DFT results

Pt<sub>2</sub>NiCu<sub>3</sub> in C2/m, monoclinic, (100) surface plane, film 11.7 angstroms in thickness | r2SCAN+rVV10 | theoretical band gap: 0.0 eV